Relaxed structures from a DFT study of the reaction Ga-N-H* + SiH2I2 → Ga-N-SiH2I* + HI (next cycle's ligand exchange; following N-H* + GaMe3 → N-GaMe2* + CH4 and then N-GaMe2* + NH3 → N-GaMe(NH2)* + CH4 and then N-GaMe(NH2)* + NH3 → N-Ga(NH2)2* + CH4; the grafted Ga is bonded to one N and one NH2 of the surface) on β-Si3N4(0001) with 6.0 NH2 and 6.0 NH per nm²

They can include metastable forms, forms that only their symmetry keeps from distorting, and reference structures, such as a clean host or a free molecule. Many lattices were held, and may come from another functional. Learned potentials proposed many of the starting structures, and made any amorphous part.

A slab (1 Ga, 50 H, 2 I, 71 N and 46 Si atoms), relaxed in r2SCAN+rVV10 with the first 60 atoms held:
170
Lattice="13.1581 0 0 -6.5791 11.3953 0 0 0 25" pbc="T T F"
H 10.907 0.976 6
H 6.859 1.361 6
H 1.971 1.461 6
H 4.328 4.775 6
H 0.28 5.159 6
H 8.55 5.26 6
H -2.251 8.573 6
H 6.859 8.958 6
H 1.971 9.058 6
H 4.546 1.866 6.36
H -0.657 2.727 6.36
H 9.268 3.005 6.359
H -2.033 5.664 6.36
H 5.922 6.525 6.36
H 2.69 6.803 6.359
H 4.546 9.463 6.36
H -0.657 10.323 6.36
H -3.89 10.602 6.359
N 8.772 0 7.197
Si 10.487 0.212 7.197
Si 7.731 1.378 7.197
Si 1.52 2.207 7.197
N -0.203 2.392 7.197
N 4.609 2.426 7.197
N 8.752 2.779 7.197
N 2.193 3.798 7.197
Si 3.908 4.011 7.197
Si 1.152 5.177 7.197
Si 8.099 6.006 7.197
N -1.97 6.225 7.197
N 6.376 6.19 7.197
N 2.173 6.577 7.197
N -4.386 7.597 7.197
Si -2.672 7.809 7.197
Si 7.731 8.975 7.197
Si 1.52 9.804 7.197
N -0.203 9.989 7.197
N 4.609 10.023 7.197
N -4.406 10.375 7.197
N 4.386 0 8.649
N 10.985 1.02 8.649
N 1.97 1.372 8.649
N 6.782 1.406 8.649
Si 5.059 1.591 8.649
Si -1.152 2.42 8.649
Si 9.251 3.586 8.649
N -2.193 3.798 8.649
N 4.406 4.818 8.649
N 0.203 5.205 8.649
N 8.549 5.171 8.649
Si -1.52 5.39 8.649
Si 5.427 6.218 8.649
Si 2.672 7.384 8.649
N 4.386 7.597 8.649
N -2.173 8.617 8.649
N 1.97 8.969 8.649
N 6.782 9.003 8.649
Si 5.059 9.188 8.649
Si -1.152 10.017 8.649
Si -3.908 11.183 8.649
Si 10.501 0.192 10.102
Si 7.744 1.392 10.099
Si 1.506 2.21 10.099
N -0.216 2.394 10.09
N 4.621 2.417 10.092
N 8.763 2.792 10.092
N 2.194 3.8 10.127
Si 3.913 3.998 10.097
Si 1.156 5.186 10.101
Si 8.09 6.01 10.102
N -1.966 6.213 10.092
N 6.362 6.195 10.092
N 2.186 6.586 10.093
N 8.766 7.606 10.132
Si -2.669 7.799 10.104
Si 7.726 8.994 10.113
Si 1.508 9.808 10.087
N -0.214 9.985 10.092
N 4.613 9.994 10.124
N -4.402 10.392 10.092
N 2.197 11.394 10.125
N 11.005 0.995 11.546
N 1.964 1.383 11.549
Si 5.089 1.586 11.545
N 8.54 5.177 11.549
Si 2.674 7.389 11.547
N 1.956 8.965 11.54
Si -1.165 10 11.549
Si -3.894 11.211 11.539
N 4.402 0.003 11.623
N 6.804 1.422 11.552
Si -1.158 2.408 11.553
Si 9.25 3.604 11.555
N -2.189 3.796 11.639
N 4.411 4.803 11.551
N 0.214 5.226 11.551
Si -1.51 5.386 11.555
Si 5.425 6.205 11.551
N -2.162 8.596 11.557
N 6.788 9.038 11.585
Si 5.059 9.201 11.635
N 4.388 7.591 11.683
N -0.142 2.435 12.924
N 4.575 2.439 12.931
N 8.755 2.738 12.937
N -2.02 6.249 12.935
N 6.441 6.199 12.923
N 2.174 6.519 12.943
Si 1.527 9.858 12.943
N -0.161 10.018 12.939
N -4.353 10.336 12.918
Si 10.502 0.237 13.022
Si 7.73 1.382 13.019
Si 1.547 2.21 13.016
Si 3.902 4.001 12.995
Si 1.127 5.149 13.02
Si 8.142 6.002 13.024
Si -2.677 7.822 13.028
Si 7.771 8.989 13.012
N 8.782 0.013 13.147
N 4.528 10.019 13.053
N 2.203 3.805 13.165
N -4.385 7.602 13.16
H 4.149 1.809 13.613
H 9.524 2.659 13.611
H -0.472 3.122 13.607
H -2.442 5.623 13.625
H 2.957 6.396 13.582
H 6.078 6.817 13.636
H -3.593 10.282 13.599
H -0.488 10.718 13.611
H 1.79 7.941 14.27
N 10.889 1.22 14.377
N 6.742 1.264 14.429
N 2.124 1.391 14.419
N 4.396 4.85 14.439
N 0.126 5.061 14.412
N 8.705 5.191 14.426
N -2.263 8.722 14.438
N 2.025 8.935 14.389
H 1.867 0.423 14.55
H 11.857 1.489 14.483
H -0.565 5.79 14.524
N 6.867 9.094 14.491
H 6.062 1.993 14.592
H 8.445 4.224 14.553
H 5.401 4.825 14.594
H -1.288 8.914 14.619
H 6.494 10.028 14.637
Ga 3.979 9.243 14.722
H 4.436 6.634 14.947
H 10.523 0.818 15.241
H 5.685 7.717 15.23
H 1.549 9.262 15.23
H 7.261 1.057 15.274
H 2.049 1.914 15.282
H 3.92 4.482 15.259
H 0.641 4.943 15.279
H 8.597 5.716 15.291
H -2.737 8.418 15.28
H 7.439 8.839 15.3
N 4.697 7.51 15.453
N 3.91 10.376 16.218
H 4.815 10.648 16.591
H 3.424 9.92 16.988
I 1.947 6.871 17.239
Si 4.62 7.106 17.207
H 4.757 5.678 17.508
I 7.425 7.205 17.473
H 4.58 8.199 18.175

A slab (1 Ga, 50 H, 2 I, 71 N and 46 Si atoms), relaxed in r2SCAN+rVV10 with the first 60 atoms held:
170
Lattice="13.1581 0 0 -6.5791 11.3953 0 0 0 25" pbc="T T F"
H 10.907 0.976 6
H 6.859 1.361 6
H 1.971 1.461 6
H 4.328 4.775 6
H 0.28 5.159 6
H 8.55 5.26 6
H -2.251 8.573 6
H 6.859 8.958 6
H 1.971 9.058 6
H 4.546 1.866 6.36
H -0.657 2.727 6.36
H 9.268 3.005 6.359
H -2.033 5.664 6.36
H 5.922 6.525 6.36
H 2.69 6.803 6.359
H 4.546 9.463 6.36
H -0.657 10.323 6.36
H -3.89 10.602 6.359
N 8.772 0 7.197
Si 10.487 0.212 7.197
Si 7.731 1.378 7.197
Si 1.52 2.207 7.197
N -0.203 2.392 7.197
N 4.609 2.426 7.197
N 8.752 2.779 7.197
N 2.193 3.798 7.197
Si 3.908 4.011 7.197
Si 1.152 5.177 7.197
Si 8.099 6.006 7.197
N -1.97 6.225 7.197
N 6.376 6.19 7.197
N 2.173 6.577 7.197
N -4.386 7.597 7.197
Si -2.672 7.809 7.197
Si 7.731 8.975 7.197
Si 1.52 9.804 7.197
N -0.203 9.989 7.197
N 4.609 10.023 7.197
N -4.406 10.375 7.197
N 4.386 0 8.649
N 10.985 1.02 8.649
N 1.97 1.372 8.649
N 6.782 1.406 8.649
Si 5.059 1.591 8.649
Si -1.152 2.42 8.649
Si 9.251 3.586 8.649
N -2.193 3.798 8.649
N 4.406 4.818 8.649
N 0.203 5.205 8.649
N 8.549 5.171 8.649
Si -1.52 5.39 8.649
Si 5.427 6.218 8.649
Si 2.672 7.384 8.649
N 4.386 7.597 8.649
N -2.173 8.617 8.649
N 1.97 8.969 8.649
N 6.782 9.003 8.649
Si 5.059 9.188 8.649
Si -1.152 10.017 8.649
Si -3.908 11.183 8.649
Si 10.502 0.19 10.099
Si 7.744 1.391 10.1
Si 1.504 2.211 10.098
N -0.219 2.396 10.091
N 4.623 2.418 10.088
N 8.764 2.792 10.098
N 2.193 3.801 10.127
Si 3.914 3.999 10.099
Si 1.157 5.186 10.1
Si 8.088 6.014 10.102
N -1.965 6.213 10.092
N 6.359 6.194 10.1
N 2.183 6.588 10.092
N -4.392 7.606 10.125
Si -2.67 7.799 10.102
Si 7.724 8.993 10.12
Si 1.506 9.807 10.086
N -0.215 9.986 10.09
N 4.617 9.995 10.121
N -4.406 10.392 10.088
N 2.198 11.392 10.129
N 11 0.994 11.548
N 1.955 1.382 11.546
Si 5.088 1.577 11.534
Si 2.675 7.394 11.543
N 1.947 8.969 11.543
Si -1.172 10.001 11.544
Si -3.9 11.21 11.533
N 4.396 0 11.605
N 6.805 1.416 11.552
Si -1.165 2.412 11.551
Si 9.245 3.616 11.555
N -2.193 3.803 11.647
N 4.41 4.798 11.558
N 0.217 5.229 11.555
N 8.54 5.189 11.554
Si -1.507 5.393 11.556
Si 5.423 6.203 11.565
N -2.159 8.593 11.552
N 6.797 9.036 11.597
Si 5.073 9.195 11.624
N 4.387 7.591 11.673
N 4.551 2.416 12.912
N -0.145 2.451 12.921
N 8.729 2.752 12.933
N 6.427 6.199 12.945
N -2.005 6.26 12.94
N 2.188 6.517 12.942
Si 1.511 9.868 12.943
N -0.172 10.038 12.933
N -4.356 10.348 12.913
Si 10.491 0.215 13.011
Si 7.71 1.391 13.034
Si 1.546 2.207 13.014
Si 3.904 3.984 13
Si 1.14 5.151 13.019
Si 8.124 6.016 13.027
Si -2.68 7.83 13.026
N 4.503 10.004 13.029
N -4.382 7.601 13.145
Si 7.774 9.003 13.058
N 8.776 0.025 13.181
N 2.2 3.801 13.169
H 4.133 1.784 13.597
H -0.462 3.156 13.591
H -2.405 5.627 13.634
H 2.98 6.386 13.573
H -3.61 10.323 13.608
H -0.502 10.729 13.612
H 9.306 2.95 13.743
H 6.022 6.696 13.737
H 1.777 7.914 14.175
H 12.027 1.365 14.309
N 11.089 0.993 14.434
N 6.705 1.294 14.425
N 2.099 1.383 14.421
N 4.393 4.796 14.448
N 0.149 5.087 14.424
N -2.27 8.733 14.428
N 1.988 8.908 14.359
H 6 2.015 14.507
N 8.677 5.216 14.45
H 1.842 0.416 14.561
H 5.393 4.838 14.611
H -0.524 5.827 14.57
Ga 3.969 9.078 14.612
N 7.052 9.212 14.592
H 8.274 4.338 14.75
H -1.309 8.93 14.659
H 6.545 10.086 14.68
H 10.518 1.679 14.924
H 4.454 6.679 14.948
H 6.512 8.462 15.026
H -2.836 8.566 15.25
H 1.505 9.176 15.216
H 7.24 1.243 15.29
H 2.042 1.91 15.283
H 3.929 4.43 15.273
H 0.633 4.863 15.284
H 8.802 5.823 15.251
N 4.763 7.568 15.349
H 4.301 11.254 15.713
N 4.001 10.361 16.212
H 4.47 7.514 16.324
H 1.339 10.79 16.551
H 4.787 10.042 16.781
I 9.198 2.118 17.131
Si 2.595 10.639 17.293
I 2.048 8.093 17.864
H 2.908 10.92 18.693

A slab (1 Ga, 50 H, 2 I, 71 N and 46 Si atoms), relaxed in r2SCAN+rVV10 with the first 60 atoms held:
170
Lattice="13.1581 0 0 -6.5791 11.3953 0 0 0 25" pbc="T T F"
H 10.907 0.976 6
H 6.859 1.361 6
H 1.971 1.461 6
H 4.328 4.775 6
H 0.28 5.159 6
H 8.55 5.26 6
H -2.251 8.573 6
H 6.859 8.958 6
H 1.971 9.058 6
H 4.546 1.866 6.36
H -0.657 2.727 6.36
H 9.268 3.005 6.359
H -2.033 5.664 6.36
H 5.922 6.525 6.36
H 2.69 6.803 6.359
H 4.546 9.463 6.36
H -0.657 10.323 6.36
H -3.89 10.602 6.359
N 8.772 0 7.197
Si 10.487 0.212 7.197
Si 7.731 1.378 7.197
Si 1.52 2.207 7.197
N -0.203 2.392 7.197
N 4.609 2.426 7.197
N 8.752 2.779 7.197
N 2.193 3.798 7.197
Si 3.908 4.011 7.197
Si 1.152 5.177 7.197
Si 8.099 6.006 7.197
N -1.97 6.225 7.197
N 6.376 6.19 7.197
N 2.173 6.577 7.197
N -4.386 7.597 7.197
Si -2.672 7.809 7.197
Si 7.731 8.975 7.197
Si 1.52 9.804 7.197
N -0.203 9.989 7.197
N 4.609 10.023 7.197
N -4.406 10.375 7.197
N 4.386 0 8.649
N 10.985 1.02 8.649
N 1.97 1.372 8.649
N 6.782 1.406 8.649
Si 5.059 1.591 8.649
Si -1.152 2.42 8.649
Si 9.251 3.586 8.649
N -2.193 3.798 8.649
N 4.406 4.818 8.649
N 0.203 5.205 8.649
N 8.549 5.171 8.649
Si -1.52 5.39 8.649
Si 5.427 6.218 8.649
Si 2.672 7.384 8.649
N 4.386 7.597 8.649
N -2.173 8.617 8.649
N 1.97 8.969 8.649
N 6.782 9.003 8.649
Si 5.059 9.188 8.649
Si -1.152 10.017 8.649
Si -3.908 11.183 8.649
Si 10.495 0.198 10.101
Si 7.74 1.387 10.097
Si 1.505 2.209 10.101
N -0.218 2.386 10.094
N 4.62 2.419 10.092
N 8.761 2.785 10.084
N 2.197 3.798 10.125
Si 3.915 4.002 10.101
Si 1.162 5.186 10.101
Si 8.092 6.007 10.096
N -1.959 6.209 10.095
N 6.363 6.199 10.1
N 2.186 6.591 10.097
N -4.385 7.6 10.12
Si -2.661 7.794 10.1
Si 7.734 8.984 10.097
Si 1.508 9.807 10.097
N -0.215 9.991 10.087
N 4.621 10.002 10.124
N -4.409 10.391 10.096
N 2.194 11.393 10.121
N 10.976 1.004 11.547
N 6.794 1.416 11.547
Si 5.078 1.59 11.55
Si 9.254 3.59 11.542
N 0.219 5.202 11.548
N 8.557 5.168 11.529
N -2.154 8.599 11.547
Si -1.172 10.016 11.537
Si -3.914 11.209 11.549
N 4.379 0.008 11.629
N 1.955 1.383 11.557
Si -1.161 2.396 11.559
N -2.188 3.788 11.641
N 4.409 4.814 11.556
Si -1.497 5.372 11.552
Si 5.425 6.215 11.563
Si 2.67 7.401 11.558
N 1.963 8.979 11.554
N 6.798 8.995 11.57
Si 5.07 9.205 11.621
N 4.389 7.602 11.686
N -0.152 2.399 12.937
N 4.573 2.456 12.935
N 8.749 2.72 12.919
N -1.967 6.241 12.941
N 6.469 6.204 12.923
N 2.141 6.529 12.929
N -0.176 10.046 12.909
N -4.389 10.321 12.937
Si 10.484 0.227 13.021
Si 7.724 1.359 13.008
Si 1.541 2.214 13.024
Si 3.899 4.021 13.006
Si 1.126 5.152 13.024
Si 8.168 5.972 13.007
Si -2.628 7.808 13.014
Si 7.812 8.916 12.955
Si 1.511 9.821 12.994
N 4.625 10.067 13.044
N -4.331 7.561 13.114
N 2.2 3.807 13.173
N 2.197 11.387 13.16
H 4.144 1.826 13.617
H 9.517 2.671 13.591
H -2.395 5.619 13.632
H -3.613 10.262 13.601
H -0.511 10.72 13.599
H -0.523 3.021 13.654
H 2.841 6.54 13.662
H 6.017 6.455 13.792
N 10.843 1.213 14.391
N 6.731 1.274 14.417
N 2.13 1.395 14.425
N 4.388 4.885 14.449
N 0.155 5.072 14.44
N 8.743 5.153 14.396
N -2.253 8.721 14.428
H 8.442 4.195 14.514
H 1.268 8.103 14.53
N 1.838 8.944 14.465
N 6.968 8.964 14.531
H 1.814 0.447 14.568
H 6.054 2.009 14.563
H -0.519 5.808 14.598
H -1.287 8.963 14.601
H 11.801 1.292 14.703
H 5.362 4.769 14.718
Ga 5.079 9.463 14.772
H 4.38 6.899 14.889
H 3.2 8.096 15.04
H 7.156 8.122 15.106
H 7.396 9.716 15.075
H 10.242 1.034 15.184
H 3.819 4.6 15.241
H 7.217 1.053 15.277
H 2.05 1.925 15.284
H 0.661 4.871 15.294
H 8.609 5.668 15.263
H -2.696 8.377 15.274
H 1.608 9.515 15.275
N 4.146 7.765 15.403
N 5.296 10.543 16.277
H 4.5 11.06 16.628
Si 4.012 7.293 17.123
H 5.637 9.981 17.055
I 7.048 6.805 17.192
H 4.152 5.852 17.336
I 1.482 7.406 17.569
H 4.445 8.296 18.093

A slab (1 Ga, 50 H, 2 I, 71 N and 46 Si atoms), relaxed in r2SCAN+rVV10 with the first 60 atoms held:
170
Lattice="13.1581 0 0 -6.5791 11.3953 0 0 0 25" pbc="T T F"
H 10.907 0.976 6
H 6.859 1.361 6
H 1.971 1.461 6
H 4.328 4.775 6
H 0.28 5.159 6
H 8.55 5.26 6
H -2.251 8.573 6
H 6.859 8.958 6
H 1.971 9.058 6
H 4.546 1.866 6.36
H -0.657 2.727 6.36
H 9.268 3.005 6.359
H -2.033 5.664 6.36
H 5.922 6.525 6.36
H 2.69 6.803 6.359
H 4.546 9.463 6.36
H -0.657 10.323 6.36
H -3.89 10.602 6.359
N 8.772 0 7.197
Si 10.487 0.212 7.197
Si 7.731 1.378 7.197
Si 1.52 2.207 7.197
N -0.203 2.392 7.197
N 4.609 2.426 7.197
N 8.752 2.779 7.197
N 2.193 3.798 7.197
Si 3.908 4.011 7.197
Si 1.152 5.177 7.197
Si 8.099 6.006 7.197
N -1.97 6.225 7.197
N 6.376 6.19 7.197
N 2.173 6.577 7.197
N -4.386 7.597 7.197
Si -2.672 7.809 7.197
Si 7.731 8.975 7.197
Si 1.52 9.804 7.197
N -0.203 9.989 7.197
N 4.609 10.023 7.197
N -4.406 10.375 7.197
N 4.386 0 8.649
N 10.985 1.02 8.649
N 1.97 1.372 8.649
N 6.782 1.406 8.649
Si 5.059 1.591 8.649
Si -1.152 2.42 8.649
Si 9.251 3.586 8.649
N -2.193 3.798 8.649
N 4.406 4.818 8.649
N 0.203 5.205 8.649
N 8.549 5.171 8.649
Si -1.52 5.39 8.649
Si 5.427 6.218 8.649
Si 2.672 7.384 8.649
N 4.386 7.597 8.649
N -2.173 8.617 8.649
N 1.97 8.969 8.649
N 6.782 9.003 8.649
Si 5.059 9.188 8.649
Si -1.152 10.017 8.649
Si -3.908 11.183 8.649
Si 10.503 0.191 10.102
Si 7.744 1.389 10.099
Si 1.503 2.209 10.099
N -0.221 2.397 10.093
N 4.62 2.417 10.087
N 8.763 2.791 10.094
N 2.193 3.8 10.127
Si 3.913 3.999 10.099
Si 1.157 5.186 10.1
Si 8.087 6.016 10.099
N -1.965 6.212 10.092
N 6.358 6.193 10.1
N 2.184 6.587 10.093
N -4.392 7.607 10.123
Si -2.67 7.799 10.102
Si 7.725 8.993 10.119
Si 1.508 9.808 10.086
N -0.214 9.984 10.091
N 4.619 9.997 10.121
N -4.405 10.391 10.089
N 2.199 11.393 10.126
N 1.95 1.378 11.549
N 6.804 1.417 11.548
Si 5.087 1.572 11.532
Si 9.242 3.616 11.546
N 8.541 5.19 11.547
Si 2.679 7.394 11.543
N 1.952 8.968 11.542
Si -1.168 9.995 11.547
Si -3.9 11.208 11.535
N 10.998 0.997 11.553
Si -1.167 2.412 11.553
N -2.196 3.803 11.649
N 4.406 4.799 11.559
N 0.215 5.227 11.555
Si -1.508 5.393 11.556
Si 5.422 6.204 11.566
N -2.157 8.589 11.554
N 6.799 9.033 11.596
Si 5.075 9.201 11.626
N -2.181 11.39 11.607
N 4.389 7.595 11.675
N -0.154 2.448 12.933
N 4.548 2.412 12.905
N 8.716 2.758 12.924
N 6.426 6.193 12.947
N -2.005 6.257 12.943
N 2.188 6.52 12.942
Si 1.522 9.861 12.946
N -0.166 10.021 12.938
N -4.357 10.345 12.915
Si 10.485 0.22 13.021
Si 7.707 1.387 13.032
Si 1.54 2.201 13.018
Si 3.899 3.976 12.996
Si 1.143 5.154 13.016
Si 8.123 6.015 13.016
Si -2.678 7.829 13.029
N 4.521 10.019 13.031
N -4.38 7.595 13.14
Si 7.775 8.997 13.056
N 8.77 0.024 13.159
N 2.193 3.797 13.167
H 4.141 1.78 13.596
H -0.447 3.188 13.576
H -2.413 5.624 13.632
H 2.976 6.399 13.578
H -3.609 10.318 13.608
H -0.499 10.718 13.609
H 9.347 2.925 13.697
H 6.017 6.681 13.745
H 1.793 7.94 14.236
N 6.713 1.305 14.418
N 2.103 1.38 14.421
H 11.857 1.578 14.359
N 0.149 5.096 14.424
N 8.672 5.198 14.442
N -2.28 8.728 14.433
N 2.028 8.931 14.378
N 10.992 1.056 14.452
N 4.387 4.761 14.457
H -0.53 5.837 14.546
H 1.85 0.413 14.566
H 5.994 1.999 14.554
H 5.386 4.805 14.621
Ga 4.04 9.08 14.628
N 7.063 9.188 14.597
H 8.212 4.334 14.695
H -1.333 8.971 14.675
H 6.573 10.066 14.723
H 4.421 6.61 14.909
H 10.301 1.58 14.972
H 6.531 8.428 15.021
H -2.87 8.606 15.244
H 1.553 9.254 15.221
H 7.079 0.986 15.31
H 2.074 1.906 15.284
H 3.924 4.382 15.275
H 0.641 4.908 15.288
H 8.73 5.807 15.25
N 4.761 7.495 15.289
H 4.629 11.105 15.845
H 2.133 11.256 15.884
N 4.241 10.231 16.24
H 4.539 7.452 16.283
H 4.94 9.811 16.851
Si 2.682 10.826 17.186
H 10 0.311 18.11
I 6.902 0.482 18.144
I 2.188 8.529 18.051

A slab (1 Ga, 49 H, 1 I, 71 N and 46 Si atoms), relaxed in r2SCAN+rVV10 with the first 60 atoms held:
168
Lattice="13.1581 0 0 -6.5791 11.3953 0 0 0 25" pbc="T T F"
H 10.907 0.976 6
H 6.859 1.361 6
H 1.971 1.461 6
H 4.328 4.775 6
H 0.28 5.159 6
H 8.55 5.26 6
H -2.251 8.573 6
H 6.859 8.958 6
H 1.971 9.058 6
H 4.546 1.866 6.36
H -0.657 2.727 6.36
H 9.268 3.005 6.359
H -2.033 5.664 6.36
H 5.922 6.525 6.36
H 2.69 6.803 6.359
H 4.546 9.463 6.36
H -0.657 10.323 6.36
H -3.89 10.602 6.359
N 8.772 0 7.197
Si 10.487 0.212 7.197
Si 7.731 1.378 7.197
Si 1.52 2.207 7.197
N -0.203 2.392 7.197
N 4.609 2.426 7.197
N 8.752 2.779 7.197
N 2.193 3.798 7.197
Si 3.908 4.011 7.197
Si 1.152 5.177 7.197
Si 8.099 6.006 7.197
N -1.97 6.225 7.197
N 6.376 6.19 7.197
N 2.173 6.577 7.197
N -4.386 7.597 7.197
Si -2.672 7.809 7.197
Si 7.731 8.975 7.197
Si 1.52 9.804 7.197
N -0.203 9.989 7.197
N 4.609 10.023 7.197
N -4.406 10.375 7.197
N 4.386 0 8.649
N 10.985 1.02 8.649
N 1.97 1.372 8.649
N 6.782 1.406 8.649
Si 5.059 1.591 8.649
Si -1.152 2.42 8.649
Si 9.251 3.586 8.649
N -2.193 3.798 8.649
N 4.406 4.818 8.649
N 0.203 5.205 8.649
N 8.549 5.171 8.649
Si -1.52 5.39 8.649
Si 5.427 6.218 8.649
Si 2.672 7.384 8.649
N 4.386 7.597 8.649
N -2.173 8.617 8.649
N 1.97 8.969 8.649
N 6.782 9.003 8.649
Si 5.059 9.188 8.649
Si -1.152 10.017 8.649
Si -3.908 11.183 8.649
N 8.773 0.001 10.118
Si 10.496 0.199 10.098
Si 7.743 1.393 10.097
Si 1.506 2.208 10.1
N -0.216 2.398 10.09
N 4.614 2.41 10.09
N 8.757 2.798 10.094
N 2.193 3.799 10.132
Si 3.913 3.997 10.098
Si 1.157 5.188 10.103
Si 8.087 6.009 10.103
N -1.962 6.214 10.095
N 6.359 6.193 10.099
N 2.184 6.588 10.096
N -4.388 7.601 10.132
Si -2.666 7.798 10.103
Si 7.73 8.988 10.105
Si 1.51 9.808 10.094
N -0.216 9.978 10.095
N 4.613 10.004 10.106
N -4.403 10.388 10.093
N 10.989 1.014 11.535
N 6.795 1.416 11.545
Si 5.08 1.565 11.536
Si -1.165 2.413 11.548
N 1.967 8.975 11.544
Si -3.903 11.198 11.548
N 1.958 1.374 11.552
Si 9.244 3.607 11.558
N -2.193 3.804 11.644
N 4.412 4.798 11.555
N 0.216 5.227 11.559
N 8.532 5.184 11.558
Si -1.507 5.39 11.56
Si 5.416 6.21 11.559
Si 2.672 7.4 11.552
N -2.168 8.591 11.563
N 6.786 9.018 11.564
Si 5.057 9.208 11.602
Si -1.152 9.987 11.562
N -2.183 11.376 11.636
N 4.386 7.597 11.668
N -0.147 2.437 12.922
N 4.551 2.413 12.909
N 8.743 2.744 12.94
N 6.422 6.212 12.942
N -2.026 6.25 12.945
N 2.162 6.538 12.944
N -0.138 9.995 12.948
N -4.39 10.329 12.936
Si 10.496 0.234 13.007
Si 7.724 1.377 13.008
Si 1.542 2.213 13.012
Si 3.904 3.982 12.991
Si 1.142 5.163 13.022
Si 8.118 6.003 13.03
Si -2.691 7.821 13.028
Si 7.733 8.975 13.003
Si 1.566 9.839 12.982
N 4.554 10.048 12.99
N 8.78 0.023 13.138
N 2.2 3.806 13.176
N 8.755 7.603 13.185
H 4.134 1.785 13.598
H 9.52 2.642 13.602
H -0.483 3.122 13.601
H -2.449 5.616 13.625
H -3.614 10.245 13.598
H -0.466 10.695 13.618
H 2.882 6.536 13.66
H 6.006 6.706 13.727
N 10.877 1.223 14.368
N 6.725 1.271 14.416
N 2.117 1.392 14.418
N 4.445 4.75 14.447
N 0.148 5.086 14.427
N 8.68 5.184 14.433
N -2.269 8.737 14.429
N 2.159 9.037 14.438
H 1.891 0.414 14.533
H 11.852 1.474 14.472
H 8.436 4.208 14.54
N 6.751 9.132 14.467
H 6.04 2.001 14.554
H 5.453 4.737 14.573
H -0.54 5.814 14.565
H 1.828 8.085 14.567
H -1.294 8.952 14.58
Ga 4.411 9.155 14.68
H 6.774 10.11 14.749
H 4.373 6.542 14.89
H 10.529 0.791 15.223
H 7.139 8.594 15.242
H 7.244 1.094 15.267
H 2.049 1.903 15.287
H 3.997 4.359 15.268
H 0.626 4.853 15.287
H 8.577 5.694 15.302
H -2.727 8.441 15.282
H 1.922 9.591 15.258
N 4.442 7.41 15.44
N 4.272 10.322 16.176
H 5.11 10.855 16.39
Si 4.846 7.042 17.021
H 4.059 9.808 17.025
H 4.534 5.632 17.356
I 7.321 7.176 17.597
H 4.282 7.946 18.046
